First-principles data

- cubic CrCd3 in Pm-3m, cubic: PBEsol+DMFT (remark: not the ground state) largest lasting moment of a d shell in the paramagnet 4.089 μB, largest instantaneous moment of a d shell 4.186 μB
- tetra-auricupride (AuCu): DFT-PBEsol (remark: doubtful) mean Fermi velocity 9.291 10⁵ m/s
- tetragonal CoAl2 in I4/mmm, tetragonal: DFT (LDA) volume 12.3 Å³ per atom
- trigonal Co3PdNi2 in P3m1, trigonal: DFT-PBEsol density 9.867 g/cm³, mean distance to the nearest neighbour 2.440 Å, lattice constant a 2.525 Å, lattice constant c 12.21 Å, mean distance from the Pd site to its 12 nearest neighbours 2.580 Å
- rhombohedral Fe3CoSi4 in R3, rhombohedral, +1.2% (0001) biaxial strain: DFT-r2SCAN (remark: doubtful) energy relative to the unstrained cell 4.239 meV/atom, mean in-plane stress, positive in tension 5.201 GPa
- rhombohedral Pb2MgSnTe4 in R3m, rhombohedral: PET-OMAD-S (machine-learned potential) lowest optical phonon at the zone centre (negative if imaginary) 42.19 cm⁻¹
- triclinic C32H34N2O2S2 in P-1, triclinic, 1.5 GPa: DFT (LDA) (remark: doubtful) hole mass (harmonic mean over directions) 6.104 m_e
- CuCo2GaTe4 in I-42m: MACE-MPA-0 (machine-learned potential) (remark: not the ground state) shear modulus (Hill average) 18.69 GPa, Young's modulus (Hill average) 49.01 GPa, elastic constant C11 59.07 GPa, elastic constant C12 33.78 GPa, elastic constant C13 35.86 GPa, elastic constant C33 60.23 GPa